Formula, Case, Functional, Work function Φ [eV]
IrMgSc₂, "film with its surfaces parallel to the (110) planes, ~9 Å thick, indexed on the ordered crystal's axes, outermost Ir replaced by Rh", optB86b-vdW, 3.72